Calculated properties

| compound | symmetry | case | method | remark | result |
|---|---|---|---|---|---|
| HfAs | Cmcm | - | PBEsol | - | enthalpy of formation -1.00 eV/atom |
| TaVSi | P-62m, hexagonal | point defect H_i×, 27 atoms per supercell | PBEsol | - | density of states N(E) averaged over approximately E_F ± 0.4 eV 0.894 states/eV per atom; spin polarisation of the electronic states near the Fermi level -1.00 %; net spin magnetisation per cell 0.852 μ_B; largest local spin magnetic moment μ_spin 0.112 μ_B |
| Au4Cu4Ge | I4/mmm, tetragonal | (001) surface plane, 3.8 Å thick layer | HISS | doubtful | density of states N(E) averaged over approximately E_F ± 0.2 eV 0.425 states/eV per atom |
| Ba2AgZn7 | P-4m2 | Al substituting for Zn (site 3 of 5), 1 in 28 | r2SCAN | - | ΔE_sub -0.15 eV |
| H6AsNO4 | I-42d, tetragonal | point defect C_N, 1 in every 4 substituted | DD-r²SCANH | - | net spin magnetisation per cell 1 μ_B |
| NiAu2Sb6 | P-31m, trigonal | point defect V_Au×, relative to the pure elements, supercell of 27 atoms | r2SCAN | - | formation enthalpy 0.85 eV |
| BaB2SnO6 | R-3 | Nb substituting for Sn, 1 in 4 | AM05 | - | net spin magnetisation per cell 1 μ_B; largest local spin magnetic moment μ_spin 0.714 μ_B |
| FeCo2Ni | P4mm, tetragonal | (110) surface plane, 7.0 Å thick layer | HSE06 | - | magnetic moment per atom 1.93 μB per atom |
| Ga7P6As | Cm, monoclinic | point defect V_P× (site 6 of 6), 28 atoms per supercell | r2SCAN | - | average outward breathing displacement of the defect's nearest neighbours -0.182 angstrom; maximum host-atom displacement Δr_max 0.671 angstrom |
| Pb4CdS5 | Immm, orthorhombic | - | r2SCAN | - | cell volume per atom 25.4 Å³ per atom |
| ordered Ta1.5Nb0.5Mn | - | (110)-oriented film, parent-cubic {110} orientation, with a thickness of about 9 Å | r2SCAN | - | vacuum work function 4.57 eV |
| tetragonal CePdAl3 | - | - | PBEsol | without LO-TO splitting | top zone-centre optical mode 359 cm-1 |
| TaNbFe2B2 | Amm2 | Cu substituting for Fe (next to 1 B, 4 Fe, 1 Nb and 4 Ta), 1 in 10 | HSE06 | - | ΔE_sub 0.51 eV |
| Nb2In5 | - | (100) film, about 10 Å thick, with Al for the outermost In | mBEEF | - | theoretical band gap 0.00 eV |
| CaNi4AsP2 | P4/mmm, tetragonal | point defect V_P×, relative to the pure elements, supercell of 32 atoms | MACE-MPA-0 (machine-learned potential) | - | formation enthalpy 2.56 eV |
| TaNb3W3Mo | R3m, rhombohedral | - | r2SCAN | - | lattice parameter a 4.556 angstrom; c-axis length 22.40 angstrom |